First-principles data

2H-tantalum disulphide, atomically thin sheet, 4-layer stack / PBE+D3(BJ) / cleavage energy: 0.56 J/m2
SnGeSSe3 (Pm), sheet, 2 layers / PET-MAD-S 1.6+D3(BJ) (machine-learned potential) / cleavage energy: 0.35 J/m2
TaInPI (P3m1), atomically thin sheet, 3-layer stack / rev-vdW-DF2 / cleavage energy: 0.32 J/m2
VSnSe<sub>4</sub> (P2/m), atomically thin sheet, 2-layer stack / r2SCAN+D3(BJ) / cleavage energy: 0.36 J/m2
HfSn4S10 (C2/m), sheet, 2 layers / DFT (LDA) (remark: doubtful: it includes the strain energy of another functional's geometry) / cleavage energy: 0.45 J/m2
Bi<sub>2</sub>Sb<sub>4</sub>Te<sub>9</sub> (C2/m), atomically thin sheet, 1L / PBE+D3(BJ) / cleavage energy: 0.45 J/m2
Hf2Zr2Se5Te3 (Pm), sheet, 1 layer / PBE+D3(BJ) / cleavage energy: 0.46 J/m2
WMo<sub>2</sub>S<sub>3</sub>Se<sub>3</sub> (Cm), atomically thin sheet, 2-layer stack / r2SCAN+D3(BJ) / cleavage energy: 0.45 J/m2
ZrSeTe (P3m1), atomically thin sheet, 3-layer stack / PBE+D3(BJ) / cleavage energy: 0.52 J/m2
α-GeSe (Pnma), sheet, 2 layers / rev-vdW-DF2 / cleavage energy: 0.50 J/m2
InAlTe3 (Cm), sheet, 1 layer / PBE+D3(BJ) / cleavage energy: 0.34 J/m2
VSnS<sub>3</sub>Se (P2<sub>1</sub>/m), atomically thin sheet, 2-layer stack / PBE+D3(BJ) / cleavage energy: 0.39 J/m2